Computed values

Formula  Symmetry  System  Method  Result
C4H12Si  Pnma  -  r²SCAN  r2SCAN gap without the coupling 6.32 eV
CsTmCdTe3  Cmcm  -  r2SCAN+rVV10  distance to the next valence band 0.06 eV
Hf4Fe2In3Sn2  P2/m  -  r²SCAN  energy of formation -0.24 eV per atom
Y4AuTe  Pnma  -  r²SCAN  site moments (Au) 0.04 μB
C10H14Cl2N8O3  P-1  -  r2SCAN+rVV10 shifted to the HSE06 gap  onset of direct absorption at 1 per μm 4.69 eV; calculated onset above band gap 0.03 eV; onset of direct absorption at 10 per μm 4.95 eV; direct absorption at 589 nm 0.00 per μm; efficiency of an ideal solar cell 0.5 μm thick by direct absorption 0.0 %
ScAuGa  P-6m2  -  r²SCAN  bulk modulus 111 GPa
KTl2CrBr6  R-3  -  r2SCAN+U+rVV10  nearest neighbours (Cr–Br) 2.52 Å; nearest neighbours (K–Br) 3.16 Å; nearest neighbours (Tl–Br) 3.34 Å
SrCa2RhIn  P4/mmm  -  r²SCAN  absorption of a small sphere in water (400 to 700 nm) 27 μm²/μm³; absorption of a small sphere in water (700 to 1350 nm) 11 μm²/μm³
VF4  Cmmm  -  r2SCAN+U+rVV10  gap slope with pressure -53.3 meV/GPa; calculated gap slope with log volume 1.02 eV; calculated least direct gap slope with log volume 0.36 eV; log moment slope with log volume 0.04; hydrostatic bulk modulus 19.1 GPa
MnPd4Zn5  P4/mmm  -  r²SCAN  energy of formation -0.48 eV per atom
Ba3Al2  Cmmm  -  r²SCAN  magnetisation 0.012 T
Ca2Zn3Sn6  Cmcm  Sn-119 Mossbauer data  r²SCAN  mean isomer shift against CaSnO3 or SnO2 2.14 mm/s
DyMn2  Cmcm  -  r²SCAN  plasma frequency 2.34 eV; rms Fermi velocity 2.26 ×10⁵ m/s; resistivity times mean free path 21.7 ×10⁻¹⁶ Ω m²; lowest plasma frequency 1.82 eV; highest plasma frequency 3.00 eV; resistivity times mean free path along best axis 13.9 ×10⁻¹⁶ Ω m²
Sr2Pd2Si  Fdd2  -  r²SCAN  calculated band gap 0.00 eV
GdTiSbO6  P312  -  HSE  calculated band gap 4.62 eV
Ag2SiS3  Cmc21  -  GW (G₀W₀@r2SCAN)  calculated least direct gap 2.92 eV; quasiparticle weight at valence top 0.77; quasiparticle weight at conduction bottom 0.80; calculated band gap with spin-orbit coupling 2.47 eV; calculated least direct gap with spin-orbit coupling 2.88 eV